Formula, System, Theory, Remark, Result
film of V3B2 on Si (111), -, r2SCAN with HSE06 band edges, this method failed its lab check, electron barrier 0.45 eV; hole barrier 0.67 eV
film of YIn3 on AlN (0001), -, r2SCAN with HSE06 band edges, this method failed its lab check, electron barrier 2.36 eV; hole barrier 3.25 eV
Co2MnSn (111) on BaMg2P2 (0001), -, r2SCAN+rVV10 with HSE06 band edges, this method failed a lab check: a barrier's change between two metals on one substrate, electron barrier 0.18 eV; hole barrier 1.58 eV
film of VPd3 on GaSb (100), -, r2SCAN with HSE06 band edges, this method failed its lab check, electron barrier 0.50 eV; hole barrier 0.03 eV
I41/amd YSi2(001) on C2/m Gd3BiO3(100), -, r2SCAN+rVV10 with HSE06 band edges, this method failed a lab check: a barrier's change between two metals on one substrate; 4f levels left out, electron barrier 0.88 eV; hole barrier -0.26 eV
Pd3S (001) on Sr3Ti2O7 (001), -, r2SCAN+rVV10 with HSE06 band edges, this method failed a lab check: a barrier's change between two metals on one substrate, electron barrier 1.38 eV; hole barrier 2.08 eV
film of Ni2In3 on 6H-SiC (0001), -, r2SCAN with HSE06 band edges, this method failed its lab check, electron barrier 1.05 eV; hole barrier 1.85 eV
Pmmn Cu3Al(100) on R-3m CuAlO2(01-12), -, r2SCAN+rVV10 with HSE06 band edges, this method failed a lab check: a barrier's change between two metals on one substrate, electron barrier 1.86 eV; hole barrier 1.64 eV
TaSi2 (10-10) on Cu2HgSiS4 (110), -, r2SCAN+rVV10 with HSE06 band edges, this method failed a lab check: a barrier's change between two metals on one substrate, electron barrier 0.67 eV; hole barrier 0.97 eV
LaSi2 on c-BN(110), -, r2SCAN with HSE06 band edges, this method failed its lab check, electron barrier 1.95 eV; hole barrier 3.83 eV
SrMg (110) on ScAlN2 (010) [wurtzite (10-10)], -, r2SCAN+rVV10 with HSE06 band edges, this method failed a lab check: a barrier's change between two metals on one substrate, electron barrier 1.25 eV; hole barrier 2.96 eV
NbRu (110) on TiO2 (101) (I41/amd), -, r2SCAN+rVV10 with HSE06 band edges, this method failed a lab check: a barrier's change between two metals on one substrate, electron barrier 0.21 eV; hole barrier 3.39 eV
"film of TiSi on Si (111), with Mg segregation", -, r2SCAN with HSE06 band edges, this method failed its lab check, electron barrier 0.49 eV; hole barrier 0.63 eV
Bi (0001) on RbHoS2 (10-14), -, r2SCAN+rVV10 with HSE06 band edges, this method failed a lab check: a barrier's change between two metals on one substrate; 4f levels left out, electron barrier 1.63 eV; hole barrier 1.53 eV
film of Pd (111) on AlN (10−10), -, r2SCAN+rVV10 with HSE06 band edges, -, electron barrier 3.54 eV
Fm-3m PtSn2(111) on Cmc21 Ca3Ti2O7(100), -, r2SCAN+rVV10 with HSE06 band edges, this method failed a lab check: a barrier's change between two metals on one substrate, electron barrier 0.52 eV; hole barrier 3.52 eV
film of Bi (0001) on K-ended KMgF3 (001), -, r2SCAN+rVV10 with HSE06 band edges, -, electron barrier 5.55 eV
monolayer phosphorene on Ta(111), -, r2SCAN+rVV10 with HSE06 band edges, "the sheet didn't stay whole; this method failed a lab check: a barrier's change between two contacts, against spectra", electron barrier 0.954 eV; hole barrier 0.563 eV
chlorine interstitial at the interface between type-A NiSi2(111) and Si(111), 1.95×10¹⁴ per cm², HSE06, another sort of site lies lower; an idealized interface; the same calculation in r2SCAN failed its lab check, electron barrier 0.72 eV; hole barrier 0.43 eV
film of VNi2 on InGaP2 (001), -, r2SCAN with HSE06 band edges, this method failed its lab check, electron barrier 0.86 eV; hole barrier 0.87 eV
film of PdSn4 on GaN (0001), -, r2SCAN with HSE06 band edges, this method failed its lab check, electron barrier 1.01 eV; hole barrier 2.14 eV
V2C on GaSb(001), -, r2SCAN with HSE06 band edges, this method failed its lab check, electron barrier 0.50 eV; hole barrier 0.04 eV
film of Hf2Cu on InAlP2 (001), -, r2SCAN with HSE06 band edges, this method failed its lab check, electron barrier 1.06 eV; hole barrier 1.17 eV
CoGa3 (001) on RbO (001), -, r2SCAN+rVV10 with HSE06 band edges, this method failed a lab check: a barrier's change between two metals on one substrate, electron barrier 2.66 eV; hole barrier 0.83 eV